Computed values

## NbWS3Te (space group Pmm2), Ga replacing W (10-fold site), site fraction 1/4
optPBE-vdW results
N(E) within ~0.4 eV of EF: 0.344 states/eV per atom

## Mn2Fe (space group C2/c)
MACE-MPA-0 (machine-learned potential) results
B0: 254 GPa

## Zr2Rh2Au (space group P4/mbm)
HISS results
N(E) within ~0.2 eV of EF: 0.540 states/eV per atom

## Hf2Ni2AlSb(010) surface (space group I-42d), 10.5 Å thick
r²SCAN+rVV10 results
surface energy γ: 2.31 J m⁻²

## Ti2Cu3Al (space group Cmmm), (010) surface, 19.0 Å film
DFT (PBEsol) results
N(E) within ~0.2 eV of EF: 0.853 states/eV per atom
spin polarisation in the vicinity of the Fermi level: 6.17 %
maximum spin magnetic moment on a single atom: 0.507 Bohr magnetons

## RhAl8(110) surface (space group I4/mmm), 11.9 Å thick
HSE06 hybrid DFT results
calculated electronic band gap: 0.00 eV

## AuBiTe(001) surface (space group P2_13), 13.8 Å thick
r2SCAN meta-GGA results
work function φ: 4.33 eV

## Nb3ReSe8 (space group Cm), two-dimensional (2D) nanosheet, 1-layer-thick film
rVV10 results
net spin moment: 0.00 μ_B/atom

## wurtz-stannite MgCu2SiS4, Pb replacing Cu, site fraction 1/8
PET-OMAD-S (machine-learned potential) results
substitutional energy: 1.36 eV

## D019 Ti3Sn (space group P6_3/mmc), Ta replacing Sn, site fraction 1/6
r2SCAN meta-GGA results
N(E) within ~0.4 eV of EF: 1.089 states/eV per atom

## HfTiV2O8, (100) slab, slab thickness of about 10 Å, indexed in the ordered cell, O atoms nearest the surface replaced with S
HSE06 hybrid DFT results
net spin moment: 0.22 μ_B/atom

## Sc3GaO (space group P63/mmc), In substituting for Ga, 1 in 6
HSE06 hybrid DFT results
N(E) within ~0.4 eV of EF: 0.672 states/eV per atom

## Ba7Sr4Ca (space group P-3m1)
DFT (PBEsol) results
B0: 11 GPa

## AgSnBi (space group F-43m)
r2SCAN meta-GGA results
a-axis length: 6.904 Å

## Co4NiCu2 (space group C2/m)
DFT (PBEsol) results
mean atomic volume: 10.7 Å³ per atom

## Pb3SnSe4 (space group Pmn2_1), Sb replacing Pb (site 1 of 2), site fraction 1/12
DFT (PBEsol) results
remark: doubtful
substitutional energy: 0.95 eV

## Cu3Pd5Sn3 (space group Cm)
r2SCAN meta-GGA results
mean atomic volume: 15.6 Å³ per atom

## NbO-type WN, C replacing N, site fraction 1/12
r2SCAN meta-GGA results
a-axis length: 4.109 Å
doped-site bond distance d_avg, averaged over the 4 nearest neighbours: 2.046 Å
lattice volume change on a per-atom basis: 0.591 %

## Sr3Mg2In9 (space group C2/m), Ag replacing In (8-fold site), site fraction 1/18
vdW-DF-cx results
N(E) within ~0.4 eV of EF: 0.372 states/eV per atom

## Sc2BiO(100) surface (space group P4/nmm), 10.5 Å thick
HSE06 hybrid DFT results
N(E) within ~0.2 eV of EF: 0.395 states/eV per atom

## laurionite-type BaHOCl, neutral H interstitial, simulation box of 32 atoms
DFT (PBEsol) results
net spin magnetic moment per cell: 1 Bohr magnetons
maximum spin magnetic moment on a single atom: 0.061 Bohr magnetons

## La3IrNi2Zn3(10-10) surface (space group P-62m), 18.5 Å thick
DFT (PBEsol) results
surface energy γ: 1.21 J m⁻²

## Ag2AsS3 (space group Cm), Se replacing S (next to 2 Ag and 2 As), site fraction 1/15
PET-OMat-S (machine-learned potential) results
substitutional energy: -0.04 eV

## MoGeSi (space group P4/nmm), neutral antisite Ge on the Si sublattice, simulation box of 24 atoms
rSCAN results
N(E) within ~0.4 eV of EF: 0.128 states/eV per atom